Computed values

## NH2/NH-terminated β-Si3N4(0001) (6.0 and 6.0 nm⁻², respectively), recoil ejection of H from the surface, kick along the outward normal to the H atom, which has 1 H-N bond to the surface and is outermost, 1.50 nm² cell at 0 K
RPBE on r2SCAN geometries results
remark: not checked against measurements
neutral H removal energy at frozen geometry: 4.76 eV

## initially bare α-quartz SiO2(0001), closed by siloxane bridges, then modified (added HF: 0.7 per nm²), recoil ejection of F from the surface, kick along the outward normal to the F atom, which has 1 F-Si bond to the surface and is outermost, 1.44 nm² cell at 0 K
PBEsol on r2SCAN geometries results
remark: not checked against measurements
neutral F removal energy at frozen geometry: 7.38 eV

## Si(110), with one H on each top Si atom, then modified (added H: 4.8 per nm²), recoil ejection of SiH3 from the surface, kick along the outward normal to the group SiH3 as a whole, which has 1 Si-Si bond to the surface and whose Si lies 0.97 Å below the highest atom, 1.25 nm² cell at 0 K
RPBE on r2SCAN geometries results
remark: the same calculation in r2SCAN missed its lab check on differences between elements' cohesive energies
unrelaxed removal energy of neutral SiH3 (all atoms fixed): 2.54 eV

## Si0.5Ge0.5(100)-(2×1), with one Cl on each dimer atom, recoil ejection of Cl from the surface, kick along the outward normal to the Cl atom, which has 1 Cl-Si bond to the surface and lies 0.11 Å below the highest atom, 1.22 nm² cell at 0 K
RPBE on r2SCAN geometries results
remark: not checked against measurements
neutral Cl removal energy at frozen geometry: 3.79 eV

## pristine TiN(100) after an uptake of 2.8 O atoms nm⁻², recoil ejection of TiO from the surface, kick along the outward normal to the group TiO as a whole, which has 5 Ti-N bonds to the surface and whose Ti lies 1.65 Å below the highest atom, 0.71 nm² cell at 0 K
r²SCAN results
remark: not checked against measurements
unrelaxed removal energy of neutral TiO (all atoms fixed): 7.42 eV

## bare (-111)-oriented monoclinic HfO2 surface, recoil ejection of O from the surface, kick 25° from the outward normal at a random open azimuth to the O atom, which has 2 O-Hf bonds to the surface and is outermost, 1.31 nm² cell at 0 K
RPBE on r2SCAN geometries results
remark: not checked against measurements
neutral O removal energy at frozen geometry: 9.26 eV

## initially bare Cu(111), then modified (added Br: 4.6 per nm²), recoil ejection of Br from the surface, kick along the outward normal to the Br atom, which has 3 Br-Cu bonds to the surface and lies 0.01 Å below the highest atom, 0.66 nm² cell at 0 K
r²SCAN results
remark: this method missed its lab check on differences between elements' cohesive energies
neutral Br removal energy at frozen geometry: 3.25 eV